## ScN in Fm-3m, in tension along [100], other stresses relaxed
r2SCAN meta-GGA results
remark: past the first instability in r2SCAN
strain energy (at 5% tensile strain): 26.4 meV/atom
strain energy (at 7.5% tensile strain): 53.9 meV/atom
strain energy (at 10% tensile strain): 87.1 meV/atom
strain energy (at 12.5% tensile strain): 124.1 meV/atom
strain energy (at 15% tensile strain): 163.2 meV/atom
strain energy (at 17.5% tensile strain): 203.5 meV/atom

## non-crystalline In-Zn oxide of metal composition In:Zn = 1:3, Zn atom (bonded to 4 O; 3.17 Å from the defect) at interstitial H (charge +1; as a hydroxyl; nearest metals Zn at 2.4 Å, Zn at 2.5 Å, In at 2.6 Å, In at 2.9 Å and Zn at 2.9 Å)
LAK on r²SCAN geometries results
remark: such values missed their lab check; a learned potential made the glass; includes a lasting rearrangement of the glass
quadrupole coupling C_Q of ⁶⁷Zn: -9.6 MHz

## α-quartz SiO2, Ge-vacancy pair (Ge_Si–V_O), net spin 1 μB at charge +1 and 0 μB at charge 0, in a metastable form at charge 0
r2SCAN meta-GGA results
remark: one charge is never the lowest (negative U); such values missed their lab check
relaxation energy (charge +1, from the geometry of charge 0): 1.35 eV
Huang Rhys factor (charge +1, from the geometry of charge 0): 40
effective phonon energy (charge +1, along the +1/0 configuration coordinate): 28 meV
relaxation energy (charge 0, from the geometry of charge +1): 1.50 eV
Huang Rhys factor (charge 0, from the geometry of charge +1): 42
effective phonon energy (charge 0, along the +1/0 configuration coordinate): 30 meV

## non-crystalline In-Zn oxide of metal composition In:Zn = 2:1, In atom (bonded to 5 O; to 6 O without the defect; 2.68 Å from the defect) at interstitial H (charge -1; as H on metal; nearest metals In at 1.8 Å, Zn at 2.2 Å, Zn at 2.5 Å, In at 2.7 Å and In at 3.0 Å)
r2SCAN meta-GGA results
remark: such values missed their lab check, which had only other elements; a learned potential made the glass; usually not the lowest form at this charge; includes a lasting rearrangement of the glass
quadrupole coupling C_Q of ¹¹⁵In: -166 MHz
field-gradient asymmetry η: 0.72

## diamond-cubic Ge, Ga-vacancy pair (Ga_Ge–V_Ge), at the measured lattice, charge 0, spin 1/2, about Cs symmetry, nucleus: Ge with 4 Ge at 2.45 to 2.48 Å, 5.91 Å from the atom with the most spin, mean of 2 alike
r²SCAN on HSE06 geometries results
remark: sensitive to the k-mesh; rough, as it's sensitive to the k-mesh; the isotropic part lacks core polarization
isotropic ⁷³Ge hyperfine coupling a: -17.8 MHz
axial ⁷³Ge hyperfine coupling b (A∥ = a + 2b): -1.43 MHz

## Ba-alloyed SrTiO3 perovskite with 4 Ba on the Sr sublattice per 8 formula units, one quasi-random cell, (110) film at 0% biaxial strain, space group Cc, pseudocubic axes a ≤ b, single domain at 0 K and fixed strain
DFT-LDA results
remark: the same calculation in r2SCAN+rVV10 missed its lab check; for one orientation of the dopants; seems to include a switch that may be irreversible; the cell is polar, so this may be a frozen ferroelectric's response; r2SCAN+rVV10 missed a lab check of how strain shifts anatase's soft mode; omits the quantum motion that keeps real SrTiO3 non-polar
polarization induced by 1 MV/cm (normal to the film, in the softer sense): 42.22 μC/cm²
energy density stored at 1 MV/cm (normal to the film, in the softer sense): 4.20 J/cm³

## non-crystalline In-Ga oxide of metal composition In:Ga = 2:1, O atom (bonded to 1 In and 2 Ga; 2.93 Å from the defect) at an O vacancy (charge 0; the missing O was bonded to 1 In and 2 Ga; nearest metals Ga at 1.5 Å, In at 2.1 Å, Ga at 2.1 Å, In at 3.0 Å and In at 3.5 Å)
r2SCAN meta-GGA results
remark: not checked against measurements; a learned potential made the glass; with the core hole its sign may differ
initial-state O 1s binding-energy shift (relative to its element's mean in the defect-free film): 0.22 eV
initial-state O 1s binding-energy shift (relative to the same atom without the defect): -0.09 eV

## c-Ge (Fd-3m) at a substitutional Mg doping level of 3.4×10²⁰ cm⁻³ (atomic fraction 0.781%), periodic array of neutral dopants, at the undoped r2SCAN lattice, no spin-orbit coupling, conduction band edge taken at L
r2SCAN meta-GGA results
remark: the same calculation in HSE06 missed its lab check; the band edge that is followed isn't the host's outermost in this method
calculated change in the band gap on doping (between the host-like band edges): -0.100 eV

## ordered Hf0.5Zr0.5O2 in Pc, Sr-for-Hf substitution (Sr_Hf), polar orthorhombic phase, Hf and Zr in alternate (001) planes, charge -1, spin 1/2, about C1 symmetry, nucleus: Zr with 7 O at 2.03 to 2.29 Å, 4.01 Å from the atom with the most spin
HSE06 hybrid DFT results
remark: this charge is never the stable one; the isotropic part is numerically unsure by about 3 MHz; the isotropic part lacks core polarization
principal ⁹¹Zr hyperfine value (smallest in size): -10.9 MHz
principal ⁹¹Zr hyperfine value (middle in size): -11.1 MHz
principal ⁹¹Zr hyperfine value (largest in size): -26.7 MHz

## hydroxylated α-Al2O3(0001), with 15.3 bridging OH per nm², band of the bend of OH bonded to two Al (mixed with the rock of CH3 bonded to Si; the 3rd highest in wavenumber of 3 such; 5 modes per cell) at the reacting site before the step O-SiMe3* + Al2Me6 → O-Al2Me5* + SiMe4 (earlier: SiMe3(NMe2) binds at O-H and loses NMe2 as HNMe2), 1.4 nm² cell
rev-vdW-DF2 results
remark: such values missed their lab check in r2SCAN+rVV10
harmonic wavenumber (intensity-weighted mean): 808 cm-1

## aqueous cleavage of the Si-O bond of SiF-O at a corner of the prism Si6O9, on the edge between its two triangles, whose other corners bear H (a cluster model of SiO2) by water (helped by H3PO4), 3 further explicit waters, etchant at 1 mol/L, associative path
r²SCAN-D4/SMD//B3LYP-D4 results
remark: this method missed its lab check
Gibbs energy of the reactant complex relative to the separated reactants (25 °C): 26.7 kJ/mol
Gibbs energy of the first transition state relative to the separated reactants (Si-O forms, 25 °C): 51.6 kJ/mol
Gibbs energy of the first intermediate relative to the separated reactants (adduct, 25 °C): 44.3 kJ/mol
Gibbs energy of the second transition state relative to the separated reactants (H transfer, 25 °C): 44.8 kJ/mol
Gibbs energy of the second intermediate relative to the separated reactants (adduct, 25 °C): 37.7 kJ/mol
Gibbs energy of the third transition state relative to the separated reactants (Si-O breaks and 2 H transfers, 25 °C): 59.2 kJ/mol

## bare GaN(10-10), Mg atom (bonded to 4 C, and to 2 N of the surface) of intact adsorbed MgCp2, coverage 1.01 per nm²
HSE06 ΔSCF on r²SCAN+rVV10 geometries results
remark: not checked against measurements; partly dissociated, with a bond stretched by over 18%
core-level Mg 2p3/2 binding-energy shift (relative to Mg bonded to 10 C in gaseous MgCp2): -0.80 eV

## Si(100)(2×1) with two H atoms per dimer (one on each Si), etch step (*Si)SiBr3 → *SiBr + SiBr2(g) (SiBr2 leaving; once the site has reacted with 2 HBr), 1.18 nm² cell
HSE06-D3(BJ)//r²SCAN+rVV10 with a ωB97M-V cluster correction results
remark: r2SCAN+rVV10 missed its lab check on barriers; may include the relief of strain in an etched pit; the saddle may be that of another motion
reverse barrier (from the adsorbed products): 0.25 eV

## non-crystalline In-Ga oxide of metal composition In:Ga = 1:5, O atom (bonded to 2 In and 2 Ga; 2.31 Å from the defect) at interstitial H (charge +1; as a hydroxyl; nearest metals Ga at 2.5 Å, In at 2.6 Å, Ga at 2.6 Å, In at 2.6 Å and Ga at 2.7 Å)
r2SCAN meta-GGA results
remark: such values missed their lab check; a learned potential made the glass
quadrupole coupling C_Q of ¹⁷O: 2.64 MHz
field-gradient asymmetry η: 0.71

## reaction Rh(acac)(CO)2* → Rh(CH3C(O)CHC(CH2)O)(CO)2* + H* on Rh(211) precovered with 1.7 acac per nm², 1.78 nm² cell, acac: acetylacetonate
harmonic transition-state theory on RPBE//rev-vdW-DF2 results
remark: any barrier to entering the layer is left out; may be too fast, as any rise to the separated fragments isn't counted
log10 of the reaction probability per collision from the gas (300 °C, if the layer doesn't block it): -17.1

## 4H-SiC in P6_3mc, As-B pair (As_Si–B_Si), 4H polytype, charge 0, on the Si site with 4 C at 1.88 to 1.89 Å and the Si site with 4 C at 1.89 to 1.90 Å, atom: B with 4 C at 1.76 to 1.77 Å, part of the defect
r2SCAN meta-GGA results
Bader charge of B (ground state): 1.72 e

## adsorbed Si2H6 on the silicon-terminated (111) surface of NiSi2 already bearing 5.2 CH2CHCH2 per square nanometer, 1.15 nm² cell
optB88-vdW//rev-vdW-DF2 results
remark: the same calculation in rev-vdW-DF2 missed its lab check on clean surfaces; the surface itself rearranges; the layer rearranges into a lower form than its reference; the search may have missed a lower arrangement of the layer
adsorption energy (negative if bound): -0.58 eV
change in adsorption energy from the clean surface (positive if weaker): -0.14 eV

## monoclinic ZrO2, N-F pair (N_O–F_i), charge -1, spin 1/2, on the O site with 3 Zr at a mean 2.09 Å, about C1 symmetry, nucleus: F with 1 N at 2.16 Å, 3 Zr at 2.23 to 2.54 Å and 3 O at 2.36 to 2.47 Å, part of the defect, 2.16 Å from the atom with the most spin
HSE06 hybrid DFT results
remark: this charge is never the stable one
net spin on the atom (in its Voronoi cell): 0.081 electrons
net s spin on the atom (in its PAW sphere): 0.006 electrons
net p spin on the atom (in its PAW sphere): 0.065 electrons

## rutile SnO2 in P4_2/mnm, Zn-for-Sn substitution (Zn_Sn), charge -1, spin 1/2, about Cs symmetry, nucleus: Sn with 6 O at 2.02 to 2.09 Å, 4.82 Å from the atom with the most spin, mean of 2 alike
HSE06 hybrid DFT results
remark: the isotropic part lacks core polarization
isotropic ¹¹⁹Sn hyperfine coupling a: 13.2 MHz
axial ¹¹⁹Sn hyperfine coupling b (A∥ = a + 2b): -0.84 MHz

## reaction Ru(Me-amd)2(CO)2* → Ru(Me-amd)(CO)2* + Me-amd* on Ru(10-15) precovered with 5.9 CO per nm², 1.69 nm² cell, Me-amd: N,N'-dimethylacetamidinate
RPBE//rev-vdW-DF2 results
remark: the reactant is unbound in this method, so this means little
activation barrier from the adsorbed reactant: 0.06 eV

## a-InGaZnO (In:Ga:Zn = 3:2:1), H atom (neighbours Ga at 1.68 Å (which has 3 O), Ga at 1.79 Å (3 O); nearest O at 2.64 and 2.69 Å) at an O vacancy holding one H (charge +1; as H on metal; the missing O was bonded to 2 In and 2 Ga; nearest metals Ga at 1.8 Å, Ga at 2.1 Å, In at 2.5 Å, In at 2.6 Å and In at 3.6 Å)
LAK on r²SCAN geometries results
remark: such values missed their lab check, which had only other elements; a learned potential made the glass
quadrupole coupling C_Q of ²H: 0.053 MHz
field-gradient asymmetry η: 0.68

## a single Ir adatom at a B step (with a triangular microfacet) of Hf(0001)
DFT (PBEsol) results
remark: the adatom is metastable, as it's lower once it enters or rearranges the surface
energy at the step's foot relative to the terrace: -0.729 eV

## dissociation step *Zn(C2H5)2 → *Zn(C2H5) + *C2H5 on the (111) facet of Ni
optB88-vdW//rev-vdW-DF2 results
remark: this method puts whole depositions too far uphill
reaction energy (each species adsorbed separately): -0.83 eV

## oxidation of the Si–H bond in the silicon cluster model SiH(SiH3)2–H by aqueous H2O2, 2 further explicit waters, etchant at 1 mol/L, multistep oxidation
PBE0-D3(BJ)/SMD//B3LYP-D4 results
remark: this method missed its lab check
Gibbs energy barrier at 25 °C (largest rise from the reactants or any minimum reached first): 131.2 kJ/mol
log10 of the Eyring rate per bond in s⁻¹ (25 °C, 1 mol/L of etchant): -10.2